Within harmonic transition-state theory on optB88-vdW//rev-vdW-DF2, the reaction Ni(CO)4* → Ni(CO)3* + CO* on Al/Ni-terminated NiAl(110) precovered with 4.3 C2H5 per nm² (0.94 nm² cell) (remark: the same calculation in rev-vdW-DF2 missed its lab check on clean surfaces' barriers; the layer rearranges into a higher form than its reference, and a lower one may exist; may be too fast, as any rise to the separated fragments isn't counted) is found to have a base-10 logarithm of the forward reaction rate constant in s⁻¹ at 200 °C of 0.9, a base-10 logarithm of the forward reaction rate constant in s⁻¹ at 300 °C of 2.5, a base-10 logarithm of the forward reaction rate constant in s⁻¹ at 400 °C of 3.6 and a base-10 logarithm of the reaction probability per incident gas molecule at 300 °C, if not blocked by the layer of -11.3.
the reaction Cu(cyclo[CCH2CH2CHCHCH2CH2CH])(hfac)* → Cu(hfac)* + cyclo[CCH2CH2CHCHCH2CH2CH]* on Al-terminated θ-CuAl2(001) (hfac: hexafluoroacetylacetonate) was studied in harmonic transition-state theory on RPBE//rev-vdW-DF2 (remark: the surface itself rearranges; the saddle has no imaginary mode on a rigid slab), where its base-10 logarithm of the forward reaction rate constant in s⁻¹ at 200 °C equals 1.1, its base-10 logarithm of the forward reaction rate constant in s⁻¹ at 300 °C equals 3.1 and its base-10 logarithm of the forward reaction rate constant in s⁻¹ at 400 °C equals 4.6.